Computed values

Compound & Symmetry & Case & Theory & Formation energy [eV] \\
\hline
tetragonal RuAl$_2$ & No. 139 & neutral ruthenium-on-aluminum antisite defect, Al-rich limit, 27-atom supercell & optB88-vdW & 3.75 \\